First-principles data

crystal; system; theory; remark; result
clean anatase (101) face of TiO₂; reaction AlCl3 → AlCl2* + Cl* (dissociative adsorption), 1.16 nm² cell; RPBE//r2SCAN+rVV10; not checked against measurements; "adsorption energy E_ads of the reactant (negative = exothermic) -1.26 eV; product energy relative to the isolated reactants -0.83 eV; ΔEr (separated reactants → product) at the best site found -1.08 eV"
pristine α-quartz SiO₂(0001) reconstructed to close the surface with siloxane bridges; reaction ZrCl4 → ZrCl3* + Cl* (dissociative adsorption), 1.44 nm² cell; HSE06-D3(BJ)//r2SCAN+rVV10 with a ωB97M-V cluster correction; not checked against measurements; adsorption energy E_ads of the reactant (negative = exothermic) -0.52 eV
clean (110)-oriented InP surface; "reaction GeH4(g) → GeH3* + H* (dissociative adsorption; GeH3 goes to the In atom and H to the P atom) at two bonded surface atoms (bare In and bare P), 1.47 nm² cell"; rev-vdW-DF2//r2SCAN+rVV10; not checked against measurements; "E_ads before reaction (negative = bound) -0.30 eV; reaction energy ΔE, separated reactants → product -0.35 eV; energy of reaction from isolated reactants to product, at the best site identified -0.75 eV"
hydroxylated monoclinic HfO2(-111), with 2.3 terminal OH, 2.3 bridging OH and 2.3 H2O per nm²; reaction O-H* + Zr(NMe2)4 → O-Zr(NMe2)3* + HNMe2 (first ligand exchange), 1.31 nm² cell; RPBE//r2SCAN+rVV10; "not checked against measurements; other bonds change too"; "E_ads before reaction (negative = bound) 1.36 eV; E(separated products) − E(separated reactants) 0.65 eV; ΔE_rxn from the separated reactants to the adsorbed products, prior to desorption 1.35 eV"
unpassivated Si(111)-2×2 with adatoms and rest atoms; etch step CH2F2(g) → CH2F (on 1 Si) + F (on 1 Si) (CH2F2 breaking its C-F bond), 1.54 nm² cell; r2SCAN+rVV10; not checked against measurements; "E_ads before reaction (negative = bound) -0.29 eV; ΔE_rxn (separated reactants → product) -3.33 eV"
β-Si3N4(0001) with 6.0 NH2 and 6.0 NH per nm²; "reaction N-SiH2(NEt2)* + N2H4 → N-SiH2(NHNH2)* + HNEt2 (co-reactant's ligand exchange; following N-H* + SiH2(NEt2)2 → N-SiH2(NEt2)* + HNEt2; the grafted Si is bonded to one NH of the surface), 1.50 nm² cell"; RPBE//r2SCAN+rVV10; not checked against measurements; "adsorption energy E_ads of the reactant (negative = exothermic) 0.14 eV; net energy change from isolated reactants to isolated products -0.32 eV; energy of the adsorbed products relative to the separated reactants, prior to desorption 0.01 eV; energy change on desorption of the product molecule (adsorbed → gas) -0.33 eV"
pristine InAs(110) surface; etch step CF3I(g) → CF3 (on 1 In) + I (on 1 As) (CF3I breaking its C-I bond), 1.57 nm² cell; HSE06-D3(BJ)//r2SCAN+rVV10; not checked against measurements; "E_ads before reaction (negative = bound) -0.71 eV; ΔE_rxn (separated reactants → product) -0.78 eV"
bare Ge(111), with adatoms and rest atoms (2×2); etch step XeF2(g) → 2 F (each on 1 Ge) + Xe (near the surface, with no covalent bond to it) (XeF2 breaking its Xe-F bond), 1.66 nm² cell; HSE06-D3(BJ)//r2SCAN+rVV10; not checked against measurements; "adsorption energy E_ads before reaction (negative = exothermic) -0.39 eV; ΔE (separated reactants → product) -5.42 eV"